We ran r2SCAN+rVV10 on hexafluorobutadiene adsorbed on α-cristobalite SiO2(101) with 4.9 single silanols per nm² (molecular adsorption, coverage 0.61 nm⁻²) and found that its shortest donor-H-to-acceptor distance in O-H···F hydrogen bonds from the surface is 2.12 angstrom and its largest change in C-F bond length on adsorption is 0.015 angstrom.
We ran r2SCAN+rVV10 on Mo(CO)6 adsorbed on amorphous Si3N4 with 4.3 NH2 and 4.3 NH per nm² (coverage 0.86 per nm², intact) (remark: one small patch, and a learned potential made the glass; the surface is metastable, as it has a lower form; at best metastable, as a reacted form is lower in r2SCAN+rVV10) and found that its shortest donor-H-to-acceptor distance in N-H···O hydrogen bonds from the surface is 2.26 angstrom and its largest change in Mo-C bond length on adsorption is 0.011 angstrom.
When pyrrole adsorbed on TiN(111), with a full layer of NH in the places of the next N (coverage 1.08 per nm², intact) is calculated with r2SCAN+rVV10 (remark: an idealized termination), the shortest hydrogen bond (N-H···N), adsorbate H to acceptor is 2.31 angstrom and the largest change in N-H bond length on adsorption is 0.012 angstrom.
When Si(100)-(2×1) with one OH and one H on each dimer (OH all on the same side of the row) and adsorbed NH3 (molecular adsorption, coverage 0.85 nm⁻²) is calculated with r2SCAN+rVV10, the shortest donor-H-to-acceptor distance in O-H···N hydrogen bonds from the surface is 1.65 angstrom and the largest change in N-H bond length on adsorption is 0.006 angstrom.
We ran r2SCAN+rVV10 on octafluorocyclobutane adsorbed on 4H-SiC(0001), with one OH on each top Si atom (molecular adsorption, coverage 1.02 nm⁻²) (remark: an idealized termination) and found that its shortest donor-H-to-acceptor distance in O-H···F hydrogen bonds from the surface is 2.19 angstrom.